Computed values

| Crystal | Symmetry | Theory | Shear modulus [GPa] | Young's modulus [GPa] | Poisson ratio | Density [g/cm³] | Hydrostatic bulk modulus [GPa] | Universal anisotropy index |
|---|---|---|---|---|---|---|---|---|
| monoclinic Y6C2O2N | No. 12 | DFT-r2SCAN | 84.9 | 206 | 0.22 | 5.45 | 121 | 0.08 |